{"formula": "Sr4SnI4", "sg": "C2/m", "xc": "r2SCAN+rVV10", "effective electron mass in the b direction [m₀]": 0.26, "electron effective mass along a direction 4° from [10−1] [m₀]": 0.41, "electron effective mass along a direction 21° from the reciprocal axis c* [m₀]": 1.1}
{"formula": "C24H26Cr", "sg": "P-1", "xc": "r2SCAN+rVV10", "electron effective mass along a direction 6° from [11−1] [m₀]": 15, "electron effective mass along a direction 23° from [1−11] [m₀]": 47}
{"formula": "ScGaO3", "sg": "Pnma", "xc": "DFT-r2SCAN", "electron effective mass me* along the c direction [m₀]": 1.7, "electron effective mass along the a axis [m₀]": 2.0, "effective electron mass in the b direction [m₀]": 2.6}
{"formula": "CsV(SO4)2", "sg": "R-3", "xc": "r2SCAN+U", "electron effective mass in the ab plane [m₀]": 4.7}
{"formula": "EuHf(AsO4)2", "sg": "C2", "xc": "DFT-r2SCAN", "effective electron mass in the b direction [m₀]": 0.46, "effective electron mass along a* [m₀]": 0.63, "electron effective mass me* along the c direction [m₀]": 0.74}
{"formula": "Ba2GaTaO6", "sg": "R-3m", "xc": "DFT-r2SCAN", "electron effective mass in the ab plane [m₀]": 1.1, "electron effective mass me* along the c direction [m₀]": 12}
{"formula": "C4H14N2O10Te2V2", "sg": "P-1", "xc": "r2SCAN+U+rVV10", "effective mass mn* for electrons 15° away from the a axis [m₀]": 2.4, "electron effective mass along a direction 14° from the reciprocal axis c* [m₀]": 15, "electron effective mass along a direction 24° from [1−10] [m₀]": 16}
{"formula": "Cd2AsCl", "sg": "Pmma", "xc": "r2SCAN+rVV10", "effective electron mass in the b direction [m₀]": 0.12, "electron effective mass along the a axis [m₀]": 0.20, "electron effective mass me* along the c direction [m₀]": 0.24}